Simulation summary

compound; method; remark; result
amorphous (ZnO)0.486(SnO2)0.409(In2O3)0.105; r2SCAN+rVV10; a learned potential made the glass; "density 6.412 g/cm³; Young's modulus 117 GPa; mean coordination of the cations 5.20; mean bond length 2.061 Å; formation energy -1.70 eV/atom"
amorphous (ZrO2)0.771(Nb2O5)0.117(GeO2)0.056(TeO2)0.056; r2SCAN+rVV10; a learned potential made the glass; "density 5.292 g/cm³; Young's modulus 124 GPa; mean coordination of the cations 6.20; mean bond length 2.089 Å; formation energy -3.25 eV/atom"
amorphous Zn70In30 oxide; r2SCAN with HSE06's shift; a learned potential made the glass; refractive index at 633 nm 2.150
amorphous Al87Mg13 oxide; r2SCAN; a learned potential made the glass; static dielectric constant 8.12
amorphous (ZrO2)0.79(SiO2)0.21; r2SCAN+rVV10; a learned potential made the glass; "density 4.884 g/cm³; Young's modulus 120 GPa; mean coordination of the cations 5.93; mean bond length 2.063 Å; formation energy -3.49 eV/atom"
amorphous Ge72Ti22Nb6 oxide; r2SCAN with HSE06's shift; a learned potential made the glass; "calculated Tauc gap 4.55 eV; refractive index at 633 nm 1.802"
amorphous (HfO2)0.802(Y2O3)0.198; r2SCAN; a learned potential made the glass; static dielectric constant 19.3
amorphous (SiO2)0.913(Al2O3)0.087; r2SCAN; a learned potential made the glass; static dielectric constant 4.29